We ran GGA-PBEsol on the (0 0 1) orthorhombic PtSi surface (Pnma) (5.9 Å thin film) and found that its mean nearest-neighbour distance is 2.438 angstrom, its film thickness measured between the outermost atomic centers is 4.880 angstrom and its min. internuclear distance is 2.424 angstrom.

We ran LAK on a free-standing 2D crystal of Bi4Te3S3 and found that its conduction band minimum below the vacuum level is 4.8 eV.

When a W-for-Hf substitution (12-fold site) in Al2Hf3Ca3C2 (P-4m2) (8.33% W doping) is calculated with GGA-PBE, the average DOS within approximately ±0.4 eV of the Fermi level is 0.437 states/eV per atom.

When Al substituting for Ge (site 2 of 3) in Ge3Si3N8 (Pm) (1 in 6) is calculated with HSE (remark: doubtful), the M_tot per cell is 0.000 Bohr magnetons and the largest local magnetic moment (spin contribution) is 0.221 Bohr magnetons.

We ran LDA on a neutral Si interstitial in beta-Si3N4 (P63/m) (28-atom cell, Si-rich) (remark: doubtful: it includes the strain energy of another functional's geometry) and found that its E_f is 5.8 eV.

We ran GGA-PBE on Zr2SnPtS8 (C2/m) and found that its heat of formation is -0.9 eV/atom.

We ran HSE06@PBE on SnGe2SiO8 (C2/m) and found that its calculated maximum bandgap in the neighbourhood of the Fermi energy is 3.718 eV and its calculated energy gap between occupied and unoccupied states is 3.718 eV.

We ran GGA-PBEsol on the (0 0 1) rutile SnO2 surface (P42/mnm) (8.0 Å thin film) and found that its ionization potential (IP) is 6.5 eV. Measurements on SnO2 (P42/mnm) find an ionisation energy of 8.6 eV.

We ran WC on the (100) surface of InGa2PAs2 (Imm2) (8.1 Å film) and found that its conduction band minimum below the vacuum level is 4.0 eV.

When the (1 0 0) NiIr2Si6 surface (Immm) (5.9 Å thin film) is calculated with RPBE, the average DOS within approximately ±0.2 eV of the Fermi level is 0.474 states/eV per atom.

When Cd3Nb (Pm-3m) is calculated with r²SCAN, the calculated bandgap is 0.0 eV.

We ran LDA on a free-standing 2D crystal of SnPbO2 (P4/nmm) (4-layer-thick film) and found that its cleavage energy is 0.3 J m⁻².